First-principles data

ZrTi2NbN4 in R3m by SevenNet-0 (machine-learned potential) -> bulk modulus B 268 GPa